Within r2SCAN-D4//PBE0-D3(BJ), the gas-phase reaction tmeda → CH3N(CH3)CH2CH2 + N(CH3)2 (tmeda: tetramethylethylenediamine) (remark: not checked against measurements) is found to have a ΔH_rxn at 298 K of 282.2 kJ/mol.
the gas-phase reaction Sb(SiMe3)3 + NH3 → Sb(SiMe3)2(NH2) + SiHMe3 was studied in ωB97M(2)//PBE0-D3(BJ) (remark: not checked against measurements), where its heat of reaction at 298 K (ΔH, negative if exothermic) equals 81.4 kJ/mol.
Within r2SCAN-D4//PBE0-D3(BJ), the gas-phase reaction Mo(EtCp)2H2 + NH3 → Mo(EtCp)H2(NH2) + EtCpH (remark: not checked against measurements) is found to have a heat of reaction at 298 K (ΔH, negative if exothermic) of 204.5 kJ/mol.
Within PBE0-D3(BJ)//ωB97X-D3(BJ), the oxidative addition IrCl₃(g) + SiH₄(g) → IrH(SiH₃)Cl₃(g) (remark: the same calculation in ωB97M-V missed its lab check on transition metals' reaction enthalpies; a ground state's spin is unsure; a species has a lower, rearranged form; strong spin-orbit coupling is left out) is found to have a heat of reaction ΔH at 298 K of -111.3 kJ/mol.
Within PW6B95-D3(BJ)//ωB97X-D3(BJ), the gas-phase reaction Hf(CH3)2Cp2 + B(OH)(OSiH3)2 → Hf(OB(OSiH3)2)(CH3)2Cp + CpH (second reactant: a molecular model of boron's hydroxyl; surface modeled: silica) (remark: not checked against measurements) is found to have a heat of reaction ΔH at 298 K of 13.7 kJ/mol.
the silylation channel of the gas-phase NbCl₅ + Si₂H₆ reaction leading to Nb(SiH₃)Cl₄ + SiH₃Cl was studied in ωB97M-V//ωB97X-D3(BJ) (remark: not checked against measurements), where its heat of reaction ΔH at 298 K equals -8.6 kJ/mol, its Gibbs free energy change for the reaction at 100 °C and 1 bar equals -14.9 kJ/mol, its Gibbs free energy change for the reaction at 200 °C and 1 bar equals -16.3 kJ/mol, its Gibbs free energy change for the reaction at 300 °C and 1 bar equals -17.5 kJ/mol and its Gibbs free energy change for the reaction at 400 °C and 1 bar equals -18.7 kJ/mol.
the gas-phase reaction Hf(iBu)4 → HfH(iBu)3 + Me2C=CH2 was studied in PBE0-D3(BJ) (remark: not checked against measurements), where its heat of reaction at 298 K (ΔH, negative if exothermic) equals 122.4 kJ/mol and its entropy change of the reaction at 298 K and 1 bar equals 186 J/(mol K).
Within PBE0-D3(BJ), the gas-phase reaction BiPh3 + H2O → BiPh2(OH) + C6H6 (remark: not checked against measurements) is found to have a heat of reaction at 298 K (ΔH, negative if exothermic) of -19.4 kJ/mol and an entropy change of the reaction at 298 K and 1 bar of 23 J/(mol K).
the gas-phase reaction WHBr5 → WBr4 + HBr was studied in PBE0-D3(BJ) (remark: not checked against measurements), where its heat of reaction at 298 K (ΔH, negative if exothermic) equals -12.4 kJ/mol and its entropy change of the reaction at 298 K and 1 bar equals 137 J/(mol K).
Within ωB97M(2)//PBE0-D3(BJ), the gas-phase reaction Al(N(CH3)2)Br2 → Al(N(CH3)2)Br + Br (remark: not checked against measurements) is found to have a ΔH_rxn at 298 K of 424.5 kJ/mol.
Within CCSD(T)//PBE0-D3(BJ), the gas-phase reaction Al(EtCp)Cl2 → Al(EtCp)Cl + Cl (remark: not checked against measurements) is found to have a ΔH_rxn at 298 K of 469.9 kJ/mol.
the gas-phase reaction BH2(NMe2) → BH + HNMe2 was studied in ωB97M-V//PBE0-D3(BJ) (remark: not checked against measurements), where its heat of reaction at 298 K (ΔH, negative if exothermic) equals 511.4 kJ/mol, its Gibbs free energy change of the reaction at 298 K and 1 bar equals 466 kJ/mol, its Gibbs free energy change of the reaction at 500 K and 1 bar equals 434 kJ/mol and its Gibbs free energy change of the reaction at 700 K and 1 bar equals 403 kJ/mol.